Simulation summary

HZO (Pc, #7), W–N defect pair (W_Hf–N_O), chemically ordered alloy, most stable configuration at every charge state / DFT (r2SCAN) (remark: not checked against measurements) / Ω_rel for q = +1 with EF at the valence-band maximum: -2.4 Å^3 / ΔV_rel (q = +1, EF = EC): -0.3 Å^3 / ∂E^f/∂ε_biax, (001) plane, tensile ε > 0, q = +1, EF = VBM: 28 meV/% / linear coefficient of E_f(ε) for uniaxial stress in the [100] direction, ε > 0 in tension, charge state +1, εF at the VBM: -28 meV/%